Simulation summary

Task: estimate the r²SCAN+rVV10 result for a free-standing (001) slab of monoclinic (P21/c) HfO2 with 6 cation layers (2×1, bare, 2 Sm for Hf and 1 O vacancy per cell (53 Å²), dopants in the cation layer just beneath the outermost one) (remark: not checked against measurements; includes a move of the O vacancy to the surface).
Answer: mean effective coordination number of Sm 5.85, mean bond length of Sm 2.289 Å, mean Bader charge of Sm 2.12 e, shortest distance from Sm to Sm 3.45 Å, shortest distance from Sm to O vacancy 3.98 Å and mean change in the bond vectors far from the dopants 0.04 Å